Computed values

crystal & space group & case & functional & remark & result \\
\hline
L11 NiCu & No. 166 & - & PBE & - & DOS within ~0.2 eV of EF 0.843 states/eV per atom; ⟨vF⟩ 3.528 10⁵ m/s \\
HgZnS2 & P63mc & - & PBE & - & reciprocal of the direction-averaged inverse hole effective mass 0.159 m0 \\
WMo2 & No. 69 & +1.5% (001) biaxial strain & PBE & without LO-TO splitting & highest optical phonon frequency at Γ 232 cm⁻¹ \\
AuReO4 & I41/a & - & PBEsol0 & - & calculated bandgap 3.67 eV \\
PtNi3Al4 & No. 65 & +4.5% shear, axes [001] and [010] & PBEsol & - & avg. NN distance rNN 2.467 angstrom; shortest Al–neighbor distance in the first coordination shell 2.448 angstrom; longest Al bond length in the first coordination shell 3.104 angstrom \\
BaSrHf2O6 & No. 123 & uniaxial strain ε = -2% along [001] & AM05 & - & conduction-band effective mass 0.46 m0 \\
Cu2HfWO6 & No. 148 & - & PET-MAD-S 1.6 (machine-learned potential) & - & G_Hill 72.17 GPa; aggregate Young's modulus Y (VRH) 194.7 GPa; second-order elastic constant C11 335.4 GPa; second-order elastic constant C12 185.8 GPa; second-order elastic constant C13 167.3 GPa; second-order elastic constant C33 251.5 GPa \\
CdZn5STe5 & No. 156 & - & LDA & - & atomic volume 26.4 Å³ per atom \\